compound & symmetry & system & method & result \\
\hline
Lu4SeS4 & I4/m & - & r²SCAN & least plasma energy over polarisations 3.37 eV; share of sunlight that a flat surface absorbs 54 %; transmittance of daylight through a film 200 nm thick 13 % \\
HfTaPb5Te & P4/nmm & wavelength: 633, thickness: 10 & r2SCAN+rVV10 & least plasma energy over polarisations 1.48 eV; reflectance at 633 nm 61 %; plasmonic quality −ε1/ε2 at 633 nm 0.15; lightness L* 84; redness a* -1; yellowness b* -1 \\
Ba2Pt4Sb2S & P-3m1 & wavelength: 633, thickness: 10 & GGA-PBEsol & least plasma energy over polarisations 0.31 eV; ratio of the second-greatest to the greatest of the three principal plasma energies 1; reflectance at 633 nm 47 %; plasmonic quality −ε1/ε2 at 633 nm 0.03; lightness L* 70; redness a* 2 \\
HgTi2Si2N5 & R-3m & wavelength: 633, thickness: 10 & GGA-PBEsol & least plasma energy over polarisations 0.19 eV; reflectance at 633 nm 58 %; plasmonic quality −ε1/ε2 at 633 nm 0.73; lightness L* 66; redness a* 18; yellowness b* 29 \\
SrAc2Te2Se & Immm & - & r2SCAN+rVV10 & least plasma energy over polarisations 3.63 eV; share of sunlight that a flat surface absorbs 54 %; plasmonic quality −ε1/ε2 at 633 nm 0.00; reflectance at 633 nm 14 %; transmittance of daylight through a film 200 nm thick 14 %; contrast of the reflectance between polarisations at 633 nm 17 points \\
YIr2 & P63/mmc & wavelength: 633, thickness: 10 & r²SCAN & least plasma energy over polarisations 1.51 eV; reflectance at 633 nm 63 %; plasmonic quality −ε1/ε2 at 633 nm 0.01; lightness L* 83; redness a* 0.00; yellowness b* 3 \\
Mg6Ta2CdC & P-3m1 & wavelength: 532, thickness: 10 & GGA-PBEsol & least plasma energy over polarisations 4.17 eV; reflectance at 532 nm 79 %; plasmonic quality −ε1/ε2 at 532 nm 1.64; lightness L* 92; redness a* 0.00; yellowness b* 4 \\
YZrSe2 & R-3m & wavelength: 633, thickness: 10 & GGA-PBEsol & least plasma energy over polarisations 5.14 eV; reflectance at 633 nm 73 %; plasmonic quality −ε1/ε2 at 633 nm 1.53; lightness L* 83; redness a* 0.00; yellowness b* 23 \\